Calculated properties

Compound & Symmetry & Theory & Elastic stiffness constant C44 [GPa] & Hill-averaged Poisson ratio & Polycrystalline P-wave velocity [km s⁻¹] & Polycrystalline shear wave velocity [km s⁻¹] & Elastic-constant Debye temperature TD [K] \\
\hline
La3CoAl3Sn2 & P-62m, hexagonal & MACE-MPA-0 (machine-learned potential) & 57.17 & 0.265 & 4.135 & 2.340 & 267.6 \\